DFT results

Al1 Li2 Pt5 (Pbam, no. 55)
functional: a learned potential
energy of the lowest competing structure found in a search relative to this crystal (both relaxed with a machine-learning potential, not DFT): -12 meV per atom